First-principles data

monoclinic AlWO4 (C2/m), biaxially strained by +2% in the (100) plane; LDA (remark: doubtful); harmonic mean of the directional hole effective masses 6.311 m_0